Al-site Ni at the [1-10] symmetric tilt Σ3 (111) grain boundary in CsCl-type NiAl, most stable site, one antisite atom per 0.57 nm² by r2SCAN -> nearest-neighbour Ni-Ni distance of the antisite atom 2.34 Å, shortest Ni-Al interatomic distance around the antisite 2.73 Å, Bader charge of the Ni antisite -0.24 e, Voronoi polyhedron volume, Ni antisite 11.5 Å3
net deposition reaction Ti(C6H6)2 (g) + 2 SiH2I2 (g) -> TiSi2 (s) + 2 C6H6 (g) + 4 HI (g) by ωB97M(2) with measured sublimation enthalpies and rev-vdW-DF2's formation energy of the solid (remark: the same calculation in ωB97M-V missed its lab check) -> reaction enthalpy ΔH at T = 298 K 0.53 eV
the aqueous half-reaction [Co(C2H8N2)(H2O)4]³⁺ + e⁻ ⇌ [Co(C2H8N2)(H2O)4]²⁺, ligand, in any protonation state: ethylenediamine by PBE0-D3(BJ)/SMD//B3LYP-D4 with 12 explicit outer waters (remark: the method's mean absolute error on like measurements is 0.19 V) -> standard electrode potential vs SHE 1.38 V
hydrogenated amorphous silicon carbide (SiC:H) with 42% H (modelled as Si40C44H60), reaction Si-CH3 + H2O → Si-OH + CH4 of one molecule with one Si-CH3 bond, at one 1.89 Å bond picked as typical, with the attacked Si bonded to 4 C, and the leaving C to 3 H and 1 Si at angles of 104°, 109° and 122° to the bond, in the product by r²SCAN+rVV10 (remark: the glass is a bond-switching model) -> attacked-Si Bader charge 2.92 e, Bader charge of the oxygen from the molecule -1.45 e
isolated Ga atom on substrate-free 1H-MoS2 single layer with a same-side S vacancy pair on nearest-neighbour sites of the upper face, where it lands from above by r²SCAN+rVV10 (remark: this method missed its lab check) -> Δz from the sheet mid-plane (positive upward) 2.65 Å
an adlayer of NH2 on Cu(111), 0.9 nm² cell by r²SCAN+rVV10//rev-vdW-DF2 (remark: lies above a mixture of thinner and denser layers in rev-vdW-DF2) -> adsorbate formation energy averaged over the layer, 10.0 nm⁻², with chemical potentials set by NH3(g) and H2(g) 0.08 eV
HfCl4 adsorbed on hydroxylated bixbyite In2O3(111), with 3.4 bridging OH per nm², coverage 0.56 per nm², intact by RPA@PBEsol//r²SCAN+rVV10 (remark: not checked against measurements; at best metastable, as a reacted form is lower in r2SCAN+rVV10; a bond of the surface opens) -> adsorbate binding energy E_b (more negative = stronger binding) -2.81 eV
O vacancy with 2 neighboring O replaced by 2 N, near the a-Al2O3/a-InGaZnO4 interface, 0.4 Å into the amorphous Al2O3 from interface 2 by HSE06 (remark: one site in one model; one charge is only metastable; the defect moves or rebonds away from this site; includes a wider rearrangement of the stack; this method missed its lab check) -> trap energy E_T − E_V for the +1/0 transition, with respect to the a-InGaZnO4 valence band 2.68 eV